DFT results

Calculations on CsCaPmCl6 [P-31c] with r²SCAN+rVV10 yield a minimum promethium–chlorine bond distance d_min of 2.72 Å, a minimum calcium–chlorine bond distance d_min of 2.73 Å and a minimum cesium–chlorine bond distance d_min of 3.44 Å.

Calculations on SrCa₂MgBr₈ [#10] with r²SCAN+rVV10 yield a minimum magnesium–bromine bond distance d_min of 2.67 Å, a minimum calcium–bromine bond distance d_min of 2.89 Å and a minimum strontium–bromine bond distance d_min of 2.99 Å.

Calculations on vacancy-ordered double perovskite Rb2PdBr6 [Fm-3m] with r²SCAN+rVV10 yield a minimum palladium–bromine bond distance d_min of 2.48 Å and a minimum rubidium–bromine bond distance d_min of 3.65 Å.

With r²SCAN+rVV10, we obtain for (C₆H₈N₂)(C₆I₂F₄) [#2] a minimum carbon–hydrogen bond distance d_min of 1.08 Å, a minimum carbon–nitrogen bond distance d_min of 1.33 Å, a minimum carbon–fluorine bond distance d_min of 1.34 Å, a closest C–C contact distance of 1.39 Å and a minimum carbon–iodine bond distance d_min of 2.10 Å.

With r2SCAN, we obtain for La₃Zn₄Si₂ [#12] a minimum zinc–silicon bond distance d_min of 2.49 Å and a minimum lanthanum–zinc bond distance d_min of 3.15 Å.

Calculations on Sr₃CdF₈ [#139] with r2SCAN yield a minimum cadmium–fluorine bond distance d_min of 2.39 Å and a minimum strontium–fluorine bond distance d_min of 2.49 Å.

With r2SCAN, we obtain for CePr₅N₆ [#12] a minimum cerium–nitrogen bond distance d_min of 2.48 Å and a minimum praseodymium–nitrogen bond distance d_min of 2.57 Å.

Calculations on CuAu₆Zn [#123] with r2SCAN yield a closest Au–Au contact distance of 2.84 Å, a minimum copper–gold bond distance d_min of 2.84 Å and a minimum gold–zinc bond distance d_min of 2.85 Å.